ωB97M-V//ωB97X-D3(BJ) predicts that the gas-phase dissociation Y(EtCp)2⁺ (rearranged) → Y(EtCp) + EtCp⁺ (remark: not checked against measurements; a ground state's spin is unsure) has a D(0 K) of 7.80 eV.
ωB97M-V//ωB97X-D3(BJ) gives anion dissociation (InFI2⁻ → InI2⁻ + F, gas phase) (remark: not checked against measurements) a D(0 K) of 3.60 eV.
ωB97M-V//ωB97X-D3(BJ) predicts that the gas-phase reaction Nb(OH)⁺ → Nb + OH⁺ (remark: not checked against measurements) has a D(0 K) of 11.21 eV.
ωB97M-V//ωB97X-D3(BJ) gives the gas-phase fragmentation of the rearranged SbH2Cl⁺ cation to H⁺ and neutral SbHCl (remark: not checked against measurements) a D(0 K) of 7.03 eV.